Q: What does r2SCAN with HSE06's shift give for a-(ZrO2)0.693(La2O3)0.136(SiO2)0.17 (remark: a learned potential made the glass)?
A: The computed Tauc gap is 5.36 eV and the refractive index at 633 nm is 2.030.

Q: What does r2SCAN with HSE06's shift give for a-Al0.4Hf0.36Si0.24O0.75N0.7 (remark: a learned potential made the glass)?
A: The computed Tauc gap is 3.75 eV and the refractive index at 633 nm is 2.100.

Task: estimate the r2SCAN with HSE06's shift result for amorphous Sn46Si21In18Zn15 oxide (remark: a learned potential made the glass).
Answer: computed Tauc gap 2.84 eV and refractive index at 633 nm 1.931

Q: What does r²SCAN give for a-Sn5Ge28Se67 (at.%) (remark: a learned potential made the glass)?
A: The static dielectric constant is 8.42.

Q: What does r2SCAN with HSE06's shift give for a-(Al2O3)0.471(MgO)0.529 (remark: a learned potential made the glass)?
A: The computed Tauc gap is 5.00 eV and the refractive index at 633 nm is 1.654.

Q: What does r²SCAN give for a-(HfO2)0.414(SiO2)0.402(Ta2O5)0.183 (remark: a learned potential made the glass)?
A: The static dielectric constant is 10.5.

Q: What does a learned potential give for a-Ge31Sb25Te9.2Se34.8 (at.%)?
A: The density is 5.150 g/cm³, the number density is 33.64 atoms/nm³ and the mean coordination is 3.04.

Task: estimate the r²SCAN result for a-(TiO2)0.667(Nb2O5)0.267(Ta2O5)0.067 (remark: a learned potential made the glass).
Answer: static dielectric constant 27.2

Task: estimate the r2SCAN with HSE06's shift result for amorphous Hf52Y48 oxide (remark: a learned potential made the glass).
Answer: computed Tauc gap 5.54 eV and refractive index at 633 nm 2.048

Q: What does r2SCAN+rVV10 give for a-B34C45N21 (at.%, 3.289 g/cc) (remark: a learned potential made the glass)?
A: The Young's modulus is 663 GPa, the mean coordination is 3.95, the mean bond length is 1.550 Å, the formation energy is 0.105 eV/atom and the pressure is 30 GPa.

Task: estimate the r²SCAN result for a-(Ta2O5)0.66(Al2O3)0.34 (remark: a learned potential made the glass).
Answer: static dielectric constant 15.3

Task: estimate the r²SCAN result for a-La2O3–Al2O3 (86 mol% La2O3, 14 mol% Al2O3) (remark: a learned potential made the glass).
Answer: static dielectric constant 24.4